Formula & Case & Theory & Remark & Solute binding energy at the most stable site relative to a substitutional site in bulk IrAl, negative if bound [eV] \\
\hline
S substituting for Al at the Σ3 (112)[1$\bar{1}$0] symmetric tilt grain boundary in IrAl with the CsCl structure & one impurity atom per 0.88 nm² & r2SCAN & not checked against measurements & -1.53 \\
Co substituting for Ir at the coincidence interface of IrAl(110) with O-terminated α-quartz SiO2(0001) & one solute atom per 1.27 nm², matched at 10:6 surface cells, rotated by 0°, SiO2 strained by 1.4% and -0.6% & r2SCAN & not checked against measurements; an idealized interface, with no sites tried inside the SiO2; the partner has distorted; the host has moments that may be an artifact & -1.17 \\